Calculated properties

| Compound | Case | Method | Remark | Result |
|---|---|---|---|---|
| α-cristobalite SiO2(101) with 4.9 F per nm² | etch step (*O)2SiF2 + CF3(g) → (*O)SiF2• + *OCF3 (CF3• breaking the Si-O back bond, from the O side; once the site has reacted with 1 HF), 1.63 nm² cell | HSE06-D3(BJ)//r2SCAN+rVV10 | other bonds change too | calculated thin-slab band gap including surface states at the transition state 3.72 eV |
| H-terminated Ge(111) (one H per surface Ge atom) | etch step (*Ge)GeF3 + F2(g) → *GeF + GeF4(g) (F2 breaking the last Ge-Ge back bond; once the site has reacted with 2 HF), 1.25 nm² slab model | HSE06-D3(BJ)//r2SCAN+rVV10 | its k-points omit Γ, so the gap may be too wide; may include the relief of strain in an etched pit | calculated thin-slab band gap including surface states after the reaction step and removal of any gaseous product 1.93 eV; vacuum-aligned highest occupied level of the product slab, free of gaseous products -5.06 eV; E<sub>LUMO</sub> of the reacted slab (E<sub>vac</sub> = 0, any gas product removed) -3.13 eV |